Formula & Space group & Case & Theory & Remark & Result \\
\hline
the reaction Si2H6* → SiH3SiH2* + H* on Si-terminated NbSi2(10-12) precovered with 7.8 CH3 per nm² & - & 1.53 nm² cell & harmonic transition-state theory on rev-vdW-DF2 & this method missed its lab check on clean surfaces' barriers; the surface itself rearranges; an adsorbed state may be short-lived; it may split as it lands; the layer rearranges into a higher form than its reference, and a lower one may exist; may include a further rebuilding of the surface; only an estimate, as no saddle converged & log10(k$_f$/s⁻¹) at 200 °C 9.2; log10(k$_f$/s⁻¹) at 300 °C 9.4; log10(k$_f$/s⁻¹) at 400 °C 9.6 \\
Sc in place of one Rh atom in the top plane of the stepped Rh(211) surface & - & - & r²SCAN+rVV10 on rescaled rev-vdW-DF2 geometries & the same calculation in rev-vdW-DF2 missed its lab check on pure metals; the slab may have a lower magnetic state & substitution energy of Sc for Rh relative to bulk Sc and bulk Rh -2.96 eV; segregation energy relative to the equivalent site 4.5 Å below the surface (negative if this site is favored) -1.01 eV \\
amorphous 5:1:6 indium-gallium-zinc oxide & - & O atom (bonded to 4 Zn; 3.08 Å from the defect) at an O vacancy holding two H (charge +2; as one H on metal and a hydroxyl; the missing O was bonded to 1 In and 2 Zn; nearest metals Zn at 1.9 Å, Zn at 2.0 Å, In at 2.2 Å, Zn at 2.7 Å and Zn at 3.1 Å) & DFT (r2SCAN) & not checked against measurements; a learned potential made the glass; without the cell's charged background, about 0.2 eV higher per unit of positive charge; with the core hole its sign may differ & O 1s binding energy shift in the initial-state approximation, relative to the O mean in the pristine film 0.05 eV; initial-state O 1s core-level binding energy shift relative to the same atom in the defect-free structure -0.01 eV \\
a-Si$_3$N$_4$ slab carrying 4.3 F and 4.3 NH per nm² of surface & - & etch step (*N)2SiF2 + ClF3(g) → (*N)SiF3 + *N(ClF2) (ClF3 breaking the Si-N back bond; once the site has reacted with 1 HF), fourfold-coordinated Si, initially 1.58/1.58 Å from its F neighbors and 1.72/1.74 Å from its N neighbors, 1.72 Å bond dissociates, 1.16 nm² simulation cell & r²SCAN+rVV10 & one patch of a glass that a learned potential made; one site of one small amorphous model; the surface is metastable, as it has a lower form; so low a frequency is only rough & lower bound for the imaginary wavenumber at the transition state 144 1/cm \\
(101)-oriented alpha-cristobalite SiO$_2$ with 4.9 Q3 Si-OH surface sites per nm² & - & band of the antisymmetric C-H stretch of CH3 bonded to O (6 modes per cell) at the reacting site after the step O-H* + Si(nPr)(OMe)3 → O-Si(OMe)3* + C3H8, lateral cell size 1.6 nm² & rev-vdW-DF2 & not checked against measurements; the product may have lower forms & infrared intensity per cell for polarization perpendicular to the surface 27 km/mol \\
amorphous Ga-Zn oxide (Ga:Zn = 5:1) & - & O atom (neighbours Ga at 1.81 Å (which has 4 O), Ga at 1.90 Å (3 O), Zn at 1.96 Å (4 O); 3.1 Å from the defect) at an O vacancy (charge 0; the missing O was bonded to 3 Ga; nearest metals Ga at 1.5 Å, Ga at 1.5 Å, Ga at 2.4 Å, Ga at 2.9 Å and Ga at 3.3 Å), 1 eV broadening, energy scale calibrated to ZnO's measured peak & r²SCAN with half a core hole & not checked against measurements; a learned potential made the glass & O K-edge absorption intensity at the top of peak 1 of 3 (as a cross section) 1.02 Mb; σ$_{peak}$ (O K-edge, 2nd of 3 peaks) 1.05 Mb; peak absorption cross section σ$_{peak}$ at the oxygen K edge (3rd peak out of 3) 0.41 Mb \\
H$_2$O$_2$* decomposition to OOH* + H* over Ir(111) in the presence of coadsorbed ethylcyclopentadienyl (EtCp) at 1.9 nm⁻² & - & simulation cell of 1.61 nm² in the surface plane & optB88-vdW//rev-vdW-DF2 & the same calculation in rev-vdW-DF2 missed its lab check on clean surfaces' barriers; it binds differently on the clean surface; the clean surface's cell may differ in width & change in apparent activation energy relative to the clean surface, both measured from the gas phase -0.28 eV \\
ZB ZnO containing gallium dopants on 4.17% of cation sites and compensating cation vacancies at a site fraction of 2.08% & - & fully relaxed, single Zn$_{45}$Ga$_2$O$_{48}$ SQS & r²SCAN+rVV10 & - & a 4.536 Å \\
reaction AlH3(N(CH3)3)* → AlH3* + N(CH3)3* on Al-terminated γ-TiAl(110) precovered with 8.8 CH3 per nm² & - & simulation cell of 1.37 nm² in the surface plane & optB88-vdW//rev-vdW-DF2 & the same calculation in rev-vdW-DF2 missed its lab check on clean surfaces' barriers; the surface itself rearranges; the layer rearranges into a lower form than its reference; it may split as it lands; counts from the reactant's rearranged layer; the search may have missed a lower arrangement of the layer; may include a further rebuilding of the surface; the layer is metastable; only an estimate, as no saddle converged & activation energy from the adsorbed reactant 0.65 eV \\
zinc-blende BP & F-43m & Fe on B's site & hybrid DFT (HSE06) & unreliable, as a larger cell changes the relaxation energy greatly; this method missed its lab check on levels & relaxation energy E$_{rel}$ (electron capture, initial charge +1) 0.26 eV \\
the aqueous equilibrium [Cr(C2H6O7P2)(H2O)4]⁺ ⇌ [Cr(C2H5O7P2)(H2O)4] + H⁺ & - & ligand, in any protonation state: 1-hydroxyethane-1,1-diphosphonate & ωB97M-V/SMD//B3LYP-D4 with no outer waters and a literature proton hydration energy & this method missed its lab check; the method's mean absolute error on like measurements is 4.1 log units & acid ionization constant (pK_a) at 25 °C -1.1; standard-state reaction Gibbs free energy (25 °C) -6.0 kJ/mol \\
AlAs (F-43m) at a substitutional C doping level of 3.4×10²⁰ cm⁻³ (As-site dopant fraction x = 1.56%) & - & non-SOC calculation, ordered array of neutral impurities, host at its undoped r2SCAN lattice constants & DFT (r2SCAN) & not checked against measurements & E$_{VBM}$ − E$_F$ 0.085 eV; distance of the Fermi level below the bottom of the conduction band 1.877 eV \\
vapor-phase ligand metathesis of SiH(OCH$_3$)$_3$ with AlH$_3$ giving SiH$_2$(OCH$_3$)$_2$ and AlH$_2$(CH$_3$O) & - & - & ωB97X-D3(BJ) & - & d(Si-O) for the reacting bond of reactant 1 1.63 Å; Mayer bond order in reactant 1 of the Si–O bond involved in the reaction 1.19; Hirshfeld atomic charge on silicon in reactant 1 0.50 e; internuclear distance of the reacting Al–H bond in the second reactant 1.59 Å; Al–H Mayer bond order in the second reactant (reacting bond) 0.95; Hirshfeld atomic charge q(Al) in the second reactant 0.49 e \\
GaP (F-43m) with Ge on 3.12% of the Ga sites (7.7×10²⁰ cm⁻³) & - & periodic array of neutral dopants, at the undoped r2SCAN lattice, no spin-orbit coupling & TASK on r²SCAN geometries & not checked against measurements & computed intrinsic band gap of the host material 2.371 eV \\
SiH3 adsorbed on Si-terminated MnP-type RhSi(011) (axes b < a < c) precovered with 8.8 CH3 per nm² & - & 1.58 nm² cell & rev-vdW-DF2 & the layer has a lower arrangement that the search missed; the search may have missed a lower arrangement of the layer & total net Bader charge summed over the adsorbate atoms 0.29 e; Δφ on adsorption -0.04 eV; highest unscaled harmonic adsorbate frequency ω$_{max}$ 2144 1/cm \\
4H-SiC & - & $\mathrm{Zn_{Si}}$ defect, hexagonal Si site, net spin 2 μB at charge 0 and 1 μB at charge -1, metastable configuration at charges 0 and -1 & HISS + one-dimensional multiphonon theory with HSE06 coupling & the spin is unsure; from an extrapolated curve; other routes probably dominate; such values missed their lab check badly, and real capture can be far faster & direct non-radiative multiphonon capture cross-section for holes at 300 K, defect initially in charge state -1 2.1e-15 cm² \\
reaction Ta((CH3)3CN)(N(CH3)2)3(NH2)* + H* → Ta((CH3)3CN)(N(CH3)2)2(NH2)* + HN(CH3)2* on N-terminated ε-TaN(10-11) & - & - & RPBE//rev-vdW-DF2 & this method puts whole depositions too far uphill & ΔE$_{rxn}$ (species adsorbed separately) -1.35 eV \\
amorphous 2:1:1 indium-gallium-zinc oxide & - & O atom (neighbours Ga at 1.98 Å (which has 5 O), In at 2.11 Å (5 O), In at 2.20 Å (6 O), In at 2.32 Å (6 O)), quenched structure 8, no defects, broadening of 1 eV, energy axis shifted so the ZnO peak matches experiment & LAK with a full core hole on r²SCAN geometries & such values missed their lab check; a learned potential made the glass & O K-edge XANES onset energy at σ = 0.25 Mb 531.84 eV; center of mass of the O K-edge XAS spectrum between 528 and 548 eV 538.59 eV; energy of the 1st of 2 peaks in the oxygen K-edge X-ray absorption spectrum 533.3 eV; E$_{peak}$ (O K-edge XAS, 2nd of 2 peaks) 539.3 eV \\
rhombohedral LaAlO3 & R-3c & Hf on Al's site next to Sr on La's site, in its lowest form at each charge & HSEsol & rough, as the host's stress is far from linear; not checked against measurements & defect relaxation volume in charge state +2 at E$_F$ = E$_{VBM}$ 17.2 Å3; relaxation volume ΔV$_{rel}$ of the +2 charge state, Fermi energy at the conduction band edge 13.6 Å3 \\
hydroxylated (111) surface of MgO bearing 13.1 bridging OH groups per nm², following uptake of 6.6 HCl molecules per nm² & - & lateral cell area of 0.92 nm² & RPBE//r²SCAN+rVV10 & a rebuilt layer, which a real surface needn't reach & change in vacuum level on surface modification, aligned to the potential in the slab interior 3.80 eV \\
cubic Si & Fd-3m & Pb_Si at the 90° Shockley partial, Burgers vector 1/6⟨112⟩, line along ⟨110⟩, glide plane (111), core structure: glide set, with the single-period reconstruction, one defect per 15.4 Å of line & dielectric-dependent r²SCAN hybrid on r²SCAN geometries & the same calculation in r2SCAN missed its lab check & defect–dislocation binding energy for q = 0, positive for attraction 0.61 eV \\
RuSi & Pm-3m & V migration by the vacancy mechanism, on Si's site, paired with a vacancy of Si & RPBE on r²SCAN geometries & not checked against measurements; activation energies built on it missed their lab check & highest saddle-point energy for solute jumps, relative to the most stable solute–vacancy pair 3.56 eV \\
corundum (Al$_2$O$_3$) & - & $\mathrm{N_{O}}$–$\mathrm{Zr_{Al}}$ center, charge -1, spin 1/2, about C1 symmetry, nucleus: Al with 6 O at 1.80 to 2.02 Å, 3.21 Å from the atom with the most spin & DD-PBE0 on HSE06 geometries & - & ²⁷Al quadrupolar coupling constant -4.81 MHz; Voronoi spin population of the atom 0.007 electrons \\
hexagonal CoSn & P6/mmm & CoSn structure, sheared on the (0001) plane in the [-12-10] direction, all other stresses zero & DFT (r2SCAN) & run without spin, though a magnetic state lies lower at the highest stress & strain energy at 1.4% shear strain 0.8 meV per atom; strain energy at 3.5% shear strain 5.1 meV per atom; strain energy at 7% shear strain 20.0 meV per atom; strain energy at 10.5% shear strain 44.2 meV per atom; strain energy at 14% shear strain 76.3 meV per atom; strain energy at 17.5% shear strain 114.6 meV per atom \\